Calculated properties

Formula, Symmetry, Case, Theory, Remark, Total magnetization of the cell [μ_B], Largest single-site spin moment (m_max) [μ_B]
cubic BAs, F-43m, "Pt substituting for B, 1 in 27", r²SCAN, doubtful, 0.184, 0.033